Formula; Space group; Theory; Maximum phonon wavenumber [cm-1]; Highest LO phonon frequency at Γ [cm-1]; DOS-weighted average phonon frequency ωav [cm-1]; Equivalent Debye temperature for the first phonon frequency moment [K]; Largest gap in the phonon spectrum [cm-1]; Vibrational zero-point energy [meV/atom]
rhodium sesquioxide(II); -; r2SCAN; 667; 667; 415; 796; 97; 77.2
GeAsP; C2; r2SCAN+rVV10; 384; 384; 215; 413; 35; 40.1
Ag2CdP2S6; C2/c, No. 15; r2SCAN+rVV10; 580; 580; 233; 447; 86; 43.3
CsHoZnSe3; Cmcm, No. 63; r2SCAN+rVV10; 246; 246; 121; 232; 14; 22.5